DFT results

Formula, Symmetry, System, Method, Remark, Result
Ruddlesden-Popper phase Ba3Zr2O7, -, "(001) film at 0% biaxial strain, space group Cmcm, the ideal Ruddlesden-Popper cell's axes a ≤ b", DFT-LDA, the same calculation in r2SCAN+rVV10 missed its lab check; functionals give different space groups; r2SCAN+rVV10 missed a lab check of how strain shifts anatase's soft mode, "wavenumber of the soft transverse optical phonon polarised along a 97 cm⁻¹; soft phonon frequency for polarization along b 97 cm⁻¹; soft-mode frequency along the c axis 146 cm⁻¹; proportion of the ionic dielectric response along a arising from the soft phonon 0.39; fraction of the b-axis ionic permittivity due to the soft mode 0.39; soft-mode fraction of the ionic dielectric tensor component ε_ion,cc 0.39"
dissociative electron capture by gaseous ReOF to give ReF⁻ and atomic oxygen, -, -, B2GP-PLYP-D3(BJ)//ωB97X-D3(BJ), not checked against measurements, 0 K thermochemical threshold energy 5.66 eV
Ru(0001) bearing 4.0 terrace F per nm², -, "etch step *RuF + *F → RuF2(g) (the Ru is an adatom, and takes F from the terrace), 1.01 nm² surface cell", transition-state theory on rev-vdW-DF2//r2SCAN+rVV10, not checked against measurements; the products lie above the transition state, log10 of the rate constant for crossing the barrier (in s⁻¹) at 25 °C 3.6; log10 of the rate constant for crossing the barrier (in s⁻¹) at 250 °C 7.4; log10 of the rate constant for crossing the barrier (in s⁻¹) at 600 °C 9.5
Si(001)–Si4O5N2 interface, -, Si atom (bonded to 2 N at 1.63 to 1.76 Å and 2 O at 1.67 to 1.68 Å; 1.6 Å from the defect's centre; 2.8 Å into the amorphous Si4O5N2 from the interface) at an N dangling bond (backed by two Si) (charge -1; 3.8 Å into the amorphous Si4O5N2 from the interface) in a stack, HSE06 ΔSCF, atoms' shifts narrowly missed their lab check; one small model of the interface; the frozen core made Si's shifts 12% too large in test molecules; includes this model's interface dipole, silicon 2p core-electron binding energy relative to its average inside the Si with the defect absent 1.32 eV
"thermal ALD of RhSi on Si-terminated MnP-type RhSi(011) (axes b < a < c) from Rh(Me-amd)(CO)2, then SiH2I2", -, "doses: 10 Pa for 2 s then 100 Pa for 10 s, with 5 s purges, Me-amd: N,N'-dimethylacetamidinate", a mean-field microkinetic model on r2SCAN+rVV10//rev-vdW-DF2 (worse than guessing on published processes), "this model missed its lab check; growth from the precursor alone may be false; the precursor already loosens a ligand as it lands; the model has no sink for the precursor's carbon, so any that stays limits growth; no growth of RhSi, with solid Si3N4 favoured; that may be false, as this functional puts deposition too far uphill; not yet steady", net Rh gain per ALD cycle at a substrate temperature of 100 °C 0.00 atoms/nm²; net Si gain per ALD cycle at a substrate temperature of 100 °C 0.00 atoms/nm²
H atom in an interstitial position near the boundary between monoclinic HfO2(001) and amorphous SiO2, -, "within monoclinic HfO2 at a distance of 5.6 Å from interface 2, attached to 1 O and 3 Hf in charge states +1 and -1, respectively", TASK, "one site in one model; the H stays a proton, with its electrons on the stack's own atoms; its depth differs with its charge; the same calculation in HSE06 missed its lab check", effective correlation energy U for defect charge q = 0 -3.28 eV
gas-phase dissociative electron attachment e⁻ + MoCpMe2 → MoMe2⁻ + Cp, -, -, PBE0-D3(BJ)//ωB97X-D3(BJ), not checked against measurements; a ground state's spin is unsure, 0 K thermochemical threshold energy 2.72 eV
a-InGaZnO4, -, "Ga atom (neighbours O at 1.85, 1.93, 1.93, 1.96 and 2.09 Å; nearest metal Zn at 3.04 Å; 2.68 Å from the defect) at interstitial H (charge +1; as a hydroxyl; nearest metals In at 2.5 Å, Ga at 2.6 Å, Ga at 2.7 Å, Zn at 2.7 Å and In at 3.0 Å)", DFT (r2SCAN), such values missed their lab check; a learned potential made the glass, C_Q (e²qQ/h) of ⁷¹Ga 17.2 MHz; electric-field-gradient (EFG) asymmetry η 0.36
W at the Σ5 (210)[001] symmetric tilt grain boundary in fcc Rh, -, 1.24 solute atoms per nm², DFT (r2SCAN), this method missed its lab check, ΔE_seg of the lowest-energy segregation site vs. the most stable bulk Rh site (negative = favourable) -0.07 eV
gaseous RhCl(NH2), -, name: amidochlororhodium, PBE0-D3(BJ)//ωB97X-D3(BJ), not checked against measurements, first VDE of the corresponding monoanion 2.32 eV
"amorphous Si36N22C28H54 (SiCN:H, [H] = 39 at.%)", -, "reaction Si-N + H2O → Si-OH + H-N of one molecule with one Si-N bond, at one representative 1.72 Å Si–N bond, attacked Si coordinated by 3 N and 1 C, leaving N by 1 H and 2 Si at 118° and 128° to that bond", PBE0-D3(BJ) on r2SCAN+rVV10 geometries, the glass is a bond-switching model, calculated band gap Eg at Γ of the pristine host (no molecule present) 5.67 eV; calculated Eg(Γ) of the cell in the reactant complex 5.64 eV; calculated HOMO–LUMO gap of the product cell at Γ 5.67 eV
monoclinic zirconium oxide, P21/c, "Os_Zr, μ_tot(q = -1) = 1 μB, μ_tot(q = -2) = 0 μB", DD-r2SCAN, the host also self-traps holes; such values missed their lab check, "vertical emission energy for radiative hole capture at charge state -2 3.72 eV; vertical optical ionization energy, hole to the valence band, initial charge state -1 5.87 eV"
Si2H6(a) → 2 SiH3(a) step on a tetragonal WSi2(112) slab with Si termination, -, -, rev-vdW-DF2, -, d(Si–Si) at the saddle point for the bond being cleaved 2.57 Å; magnitude of the TS imaginary frequency with the slab atoms held fixed 175 cm⁻¹; Bader charge on the adsorbate in the transition state (net) 0.04 e; ΔE_ZPE‡ for the forward reaction -0.03 eV
amorphous Ta2O5 with 4.7×10¹⁴ OH/cm², -, "reaction O-H* + Mo(cht)(CO)3 → O-Mo(CO)3(cht·H)* (Mo(cht)(CO)3 = tricarbonyl(cycloheptatriene)molybdenum), cell footprint 1.27 nm², gas pressure set to 10 Pa", transition-state theory on r2SCAN+rVV10, "this method missed its lab check on sticking probabilities; one patch of a glass that a learned potential made; the product can fall back, so it assumes a further step that takes 1 s; the saddle may be that of another motion; the slab has a lower form; with estimated vibrations", "log10 of net reaction events per site per second at 150 °C, disregarding competing reactions -5.4; log10 of net reaction events per site per second at 250 °C, disregarding competing reactions -6.5; log10 of net reaction events per site per second at 350 °C, disregarding competing reactions -7.9; log10 of net reaction events per site per second at 450 °C, disregarding competing reactions -8.9"
the gas-phase dissociation CCl⁺ → C + Cl⁺, -, -, ωB97M-V//ωB97X-D3(BJ), not checked against measurements, fragmentation energy at 0 K 8.38 eV
"HfO2(-111) (monoclinic, hydroxylated, terminal OH 2.3/nm², bridging OH 2.3/nm²)", -, "band of the rock of CH3 bonded to Si (the higher in wavenumber of 2 such; 3 modes per cell) at the reacting site after the step O-H* + SiMe2(NMe2)2 → O-SiMe2(NMe2)* + HNMe2, cell area 1.3 nm²", DFT (PBEsol), "not checked against measurements; the product may have lower forms; rough, from few k-points", "IIR per cell (in-plane, x + y) 320 km/mol"
Si2N2O, Cmc21, "B on Si's site, in its lowest form at each charge", hybrid DFT (HSE06), the supercell may bias an open shell's anisotropy; not checked against measurements, "slope of defect formation energy vs. (001) biaxial tensile strain, charge state +1, Fermi level at VBM 204 meV/%; dE_f/dε (uniaxial stress ∥ [100], tensile ε > 0, q = +1, EF = E_VBM) 90 meV/%"
surface step Al(CH3)2* + TaI5* → Al(CH3)2I* + TaI4* on the aluminum-terminated (110) face of Al3Ta, -, -, optB88-vdW//rev-vdW-DF2, the same calculation in rev-vdW-DF2 missed its lab check; a lower minimum lies just before the saddle; further bonds break past the saddle; the top lies below the separated reactants or products, activation energy relative to the separately adsorbed reactants -0.12 eV
(212) TB in C11b MoSi2, -, -, RPBE, not checked against measurements, work of separation of the interface 2.59 J/m²
zincblende gallium(III) arsenide, F-43m, "C_As, 1×10²⁰ cm⁻³ of defects in the -1 charge state, neglecting phonon-carrier scattering", PBEsol (partly with r2SCAN force constants) + T-matrix and Boltzmann transport, the same calculation in r2SCAN missed its lab check on dopants that give free carriers; the defect's scattering is probably a little low, lattice thermal conductivity (LTC) at T = 200 K 39.4 W/(m·K); lattice thermal conductivity (LTC) at T = 400 K 20.3 W/(m·K); lattice thermal conductivity (LTC) at T = 600 K 13.4 W/(m·K)
first transition state in the aqueous cleavage of the B-O bond of B(OH)F-OSi(OH)3 (a cluster model of borosilicate glass) by OH⁻, -, "3 further explicit waters, etchant at 1 mol/L, associative path; at this point: B-O forms and H transfer", ωB97M-V/SMD//B3LYP-D4, -, WBI(B–O_leaving) 0.93; IAO atomic charge at the B centre 0.99 e; net atomic charge of the leaving O from IAO population analysis -0.90 e; Wiberg bond order of the B–O bond being formed 0.26
fragmentation of gaseous Ga(O2CH) into Ga⁻ and O2CH upon electron attachment, -, -, PBE0-D3(BJ)//ωB97X-D3(BJ), not checked against measurements; an atom's spin-orbit lowering may be too small, 0 K thermochemical threshold energy 4.28 eV
Si-terminated TaSi2(10-12) slab with one O atom substituted for Si in its uppermost atomic plane, -, O displaced from the lattice site after relaxation, BEEF-vdW on rescaled rev-vdW-DF2 geometries, the same calculation in rev-vdW-DF2 missed its lab check on pure metals, "O-for-Si substitutional energy with μ(O) = E(H2O, gas) − E(H2, gas) and μ(Si) = E(solid Si) per atom -0.38 eV; E_seg (vs. equivalent site 4.2 Å deep, negative when this site is preferred) -3.27 eV"
α-cristobalite SiO2(101) with 4.9 single silanols per nm², -, "etch step (*O)3ZrF + HCl(g) → (*O)2ZrClF···*OH (HCl adding across the Zr-O back bond; Zr in place of the reacting Si atom), 1.63 nm² cell", HSE06-D3(BJ)//r2SCAN+rVV10, r2SCAN+rVV10 missed its lab check on barriers, ETS (relative to separated reactants) -0.18 eV; reverse barrier 0.50 eV
"(benzene)(1,3-cyclohexadiene)ruthenium adsorbed on TiN(111), with a full layer of O in the places of the next N", -, molecularly adsorbed at 1.08 per nm², r2SCAN+rVV10, not checked against measurements; an idealized termination; a bond of the surface opens, ΔE_ads (negative means binding) -0.84 eV
gaseous InH⁺, -, "doublet, cation of: indium monohydride", ωB97X-D3(BJ), -, ZPVE 0.076 eV; harmonic frequency 1226 cm⁻¹
non-polar orthorhombic (Pbcn) HfO2 with Y on 6.25% of the cation sites and Nb on 6.25% of the cation sites, -, "stress-free, one quasi-random Hf28Y2Nb2O64 cell", r2SCAN+rVV10, not checked against measurements, calculated electronic band gap (counting any defect levels) 4.06 eV
"MgO(111) after surface hydroxylation, with 13.1 OH/nm² in bridging positions", -, "O atom (in CH3O3S; bonded to S; accepting an H bond from O; one of 2 alike) of the adsorbed product of the step OH* + MeSO3H → O3SMe* + H2O, adsorption density 1.09 nm⁻²", HSE06 ΔSCF on r2SCAN+rVV10 geometries, "its lab check passed, but had no case like this; the product may have lower forms", "EB(O 1s) (adsorbate-free surface E_vac = 0, calibrated to one experimental line) 535.12 eV; O 1s core-level shift with respect to the substrate line 3.03 eV"
clean Cu(111) surface, -, "reaction thiophene → C4H4S* (with its ring open), cell footprint 0.88 nm², gas pressure set to 10 Pa", transition-state theory on optB88-vdW//r2SCAN+rVV10, "r2SCAN+rVV10 missed its lab check on sticking probabilities; the product can fall back, so it assumes a further step that takes 1 s", "log10 of net reaction events per site per second at 150 °C, disregarding competing reactions -10.5; log10 of net reaction events per site per second at 250 °C, disregarding competing reactions -11.1; log10 of net reaction events per site per second at 350 °C, disregarding competing reactions -11.4; log10 of net reaction events per site per second at 450 °C, disregarding competing reactions -11.6"
O at an interstitial site in a-Ga2O3, -, "charge 0, as a peroxide ion, with O bonded to Ga at 1.93 Å, Ga at 1.96 Å, and O bonded to Ga at 2.03 Å, Ga at 2.12 Å", DFT (r2SCAN), a learned potential made the glass, "bond length d(O-O) 1.472 Å; highest defect-mode frequency in the harmonic, fixed-host approximation 895 cm⁻¹; average Bader charge of those O atoms -0.72 e"
4H-silicon carbide, -, "Pt_i, μ_tot(q = +1) = 1 μB, μ_tot(q = 0) = 0 μB", DD-r2SCAN + one-dimensional multiphonon theory with HSE06 coupling, "other routes probably dominate; such values missed their lab check badly, and real capture can be far faster", "electron capture cross-section σn at 300 K via direct multiphonon emission, defect charge q = +1 before capture 8.4e-22 cm²"
cobalt disilicide (CoSi2), Fm-3m, "fluorite-type structure, under a constant hydrostatic pressure of 8 GPa, in shear on (001) along [110], other stresses relaxed, stress and strain counted from the hydrostatic state", DFT (r2SCAN), not checked against measurements; in r2SCAN an instability sets in before the peak, theoretical shear strength at the first true-stress peak 32.4 GPa; critical engineering shear strain at the stress peak 38.5 %